First-principles data

compound; symmetry; case; method; remark; result
monoclinic HfO2; -; Co-on-Hf substitution, spin-polarized, total moment 4 μB at charge state -1 and 3 μB at charge state -2; DFT-r2SCAN; -; "total mass-weighted distortion ΔQ (-1/-2) 1.75 amu^½ Å; largest single-atom relaxation between charge states -1 and -2 0.12 angstrom"
beta-Si3N4; -; Hg-on-Si substitution, spin-polarized, total moment 2 μB at charge state 0 and 1 μB at charge state -1; DFT-HSE06; -; "total mass-weighted distortion ΔQ (0/-1) 3.29 amu^½ Å; largest single-atom relaxation between charge states 0 and -1 0.21 angstrom"
4H-SiC; -; N in an interstitial position, spin state with total moment 1 μB for defect charge 0 and 0 μB for defect charge -1, metastable form of the defect at charge 0; DFT-HSE06; -; "total mass-weighted distortion ΔQ (0/-1) 4.53 amu^½ Å; largest single-atom relaxation between charge states 0 and -1 0.59 angstrom"
wurtzite GaN; -; complex formed by an As-on-N substitution and a Ga vacancy, spin-polarized, total moment 1 μB at charge state -2 and 0 μB at charge state -3; HISS; -; "total mass-weighted distortion ΔQ (-2/-3) 1.90 amu^½ Å; largest single-atom relaxation between charge states -2 and -3 0.17 angstrom"
Si-I; -; substitutional Pd, spin-polarized, total moment 0 μB at charge state +2 and 1 μB at charge state +1; HISS; -; "total mass-weighted distortion ΔQ (+2/+1) 2.29 amu^½ Å; largest single-atom relaxation between charge states +2 and +1 0.14 angstrom"
α-quartz SiO2; P3221, no. 154; complex formed by a C-on-O substitution and H in an interstitial position, spin-polarized, total moment 0 μB at charge state +1 and 1 μB at charge state 0; DFT-r2SCAN; -; "total mass-weighted distortion ΔQ (+1/0) 1.77 amu^½ Å; largest single-atom relaxation between charge states +1 and 0 0.15 angstrom"
baddeleyite (ZrO2); -; Si-on-Zr substitution, spin state with total moment 1 μB for defect charge +1 and 0 μB for defect charge 0, metastable form of the defect at charge +1; DFT-HSE06; -; "total mass-weighted distortion ΔQ (+1/0) 2.58 amu^½ Å; largest single-atom relaxation between charge states +1 and 0 0.20 angstrom"
α-Al2O3; R-3c, no. 167; Al vacancy, spin-polarized, total moment 3 μB at charge state +2 and 2 μB at charge state +1; HISS; the same atoms are lower as another defect; "total mass-weighted distortion ΔQ (+2/+1) 1.60 amu^½ Å; largest single-atom relaxation between charge states +2 and +1 0.17 angstrom"
InGaZnO4; P2/m, no. 10; Se-on-O substitution, cation-ordered structure, O site coordinated by 1 Ga + 3 In, average distance 2.15 Å, total magnetic moment 0 μB for q = +6 and 1 μB for q = +5, metastable configuration for q = +6; DFT-r2SCAN; "it has rearranged away from the named sites; the same atoms are lower as another defect; one charge is never the lowest (negative U); an unsure charge correction; one charge would lose its carrier to a band"; "total mass-weighted distortion ΔQ (+6/+5) 7.66 amu^½ Å; largest single-atom relaxation between charge states +6 and +5 0.83 angstrom"